Calculated properties

low-density amorphous structure of InGaZnO4 at 4.75 grams per cubic centimetre, O atom (bonded to 2 Ga and 1 Zn; 3.62 Å from the defect) at interstitial H (charge -1; as a hydroxyl; nearest metals Zn at 2.6 Å, Zn at 2.6 Å, In at 2.7 Å, Ga at 2.8 Å and Ga at 3.1 Å) by r²SCAN (remark: such values missed their lab check; a learned potential made the glass; metals trap two of the electrons, and in HSE06 such forms are almost never as stable as charge +1) → C_Q (e²qQ/h) of ¹⁷O 4.92 MHz, electric field gradient asymmetry parameter 0.60